Computed values

crystal  space group  case  functional  result
SnIn2CaTe4  P2/m, monoclinic  -  r²SCAN+rVV10  mean Bader basin volume (Ca) 14.7 Å³; mean Bader basin volume (In) 23.3 Å³; mean Bader basin volume (Sn) 25.8 Å³; mean Bader basin volume (Te) 40.2 Å³
ScLiRbBr5  C2/c, monoclinic  -  r²SCAN+rVV10  volume 31.5 Å³ per atom
Cu2SiSe3  Imm2  -  r2SCAN  states at the Fermi level per eV per atom of its element (Cu 3d) 0.053; states at the Fermi level per eV per atom of its element (Si 3p) 0.035; states at the Fermi level per eV per atom of its element (Se 4p) 0.048
MnNi6In  P4/mmm  -  r2SCAN  interband ε2 (3 eV) 12; interband ε2 (5 eV) 7.9
Ba2MgB6O12  R-3  -  r2SCAN  nearest neighbours (B–O) 1.32 Å; nearest neighbours (Mg–O) 2.12 Å; nearest neighbours (Ba–O) 2.75 Å
Al2ZnCr  P4/mmm, tetragonal  -  r2SCAN  mean Bader charge (Cr) 0.07 e; mean Bader charge (Zn) -0.81 e; mean Bader charge (Al) 0.37 e
C16H18Cu3N2O18P4  P-1, triclinic  -  r²SCAN+rVV10  elastic constant (C11) 26.6 GPa; elastic constant (C12) 27.7 GPa; elastic constant (C13) 28.2 GPa; elastic constant (C22) 72.9 GPa; elastic constant (C23) 27.6 GPa; elastic constant (C33) 61.8 GPa
In2GaAlS4  I-4  -  r²SCAN+rVV10  electron effective mass 0.40 electron masses
InZn2Ba6  Immm, orthorhombic  -  r2SCAN  mean Bader charge (Ba) 0.86 e; mean Bader charge (Zn) -1.32 e; mean Bader charge (In) -2.10 e
Zn2PdSr  Cmcm, orthorhombic  -  r2SCAN  interband ε2 (0.5 eV) 66; interband ε2 (0.75 eV) 53; interband ε2 (1 eV) 30; interband ε2 (1.25 eV) 28; interband ε2 (1.5 eV) 20; interband ε2 (2 eV) 10
Cu4PdY  F-43m, cubic  -  r2SCAN  elastic constant (C11) 197 GPa; elastic constant (C12) 99.6 GPa; elastic constant (C44) 44.3 GPa
Zr2IrGa2  P4/mnc  193Ir Mössbauer spectrum  r2SCAN  isomer shift against Ir metal (Ir) -0.09 mm/s
KFe(HSO4)(SO4)·2H2O  P1, triclinic  -  r²SCAN+U  formation energy -1.52 eV per atom
YLa3N4  P2/c, monoclinic  -  r2SCAN  r2SCAN gap without the coupling 0.39 eV
SrCr6S8  R-3  -  r2SCAN  elastic constant (C11) 90.0 GPa; elastic constant (C12) 26.0 GPa; elastic constant (C13) 37.5 GPa; elastic constant (C33) 150 GPa; elastic constant (C44) 31.8 GPa; elastic constant (C14) 8.0 GPa
Sn5Pd3Sr2  Ibam, orthorhombic  -  r2SCAN  resistivity times mean free path along worst axis 27.4 ×10⁻¹⁶ Ω m²